First-principles data

Crystal; Symmetry; Method; Remark; Formation energy per atom [eV per atom]
Zr₃Mn₂Pd; #123; BLYP; -; -0.35
BaCa₂Zn₂; #65; SOGGA; -; -0.12
PdCd₂Ga; #69; DFT (r2SCAN); -; -0.20
Pt7Cu; Fm-3m; MACE-MPA-0 (machine-learned potential); -; -0.07
Co₇Cu; #225; hybrid DFT (HSE06); -; -0.11
SrGaN; P4/nmm; r²SCAN+D3(BJ); -; -0.77
ScTi3Ag4; I4mm; SOGGA11; -; -0.06
Ta₄NiPd₅; #65; r²SCAN+rVV10; -; -0.28
YSc2InN4; R3m; DFT (r2SCAN); -; -1.56
MgZr2Au3; P4/mmm; PET-OMAD-S (machine-learned potential); -; -0.57
MgLu₂HfO₆; #148; DFT (PBEsol); -; -3.38
Hf₂NbAl; #123; SCAN; -; -0.24
SrLiSF; #129; hybrid DFT (HSE06); -; -2.65
Pd7PtIn4; P-1; vdW-DF-cx; doubtful: it includes the strain energy of another functional's geometry; -0.49
Zr₃Pt₂RuZn₃; #189; DFT (PBEsol); -; -0.67
K₅AuO₂S; #123; DFT (r2SCAN); -; -1.20